compound	method	volume [Å³ per atom]
alpha-NaN$_3$	DFT (r2SCAN)	14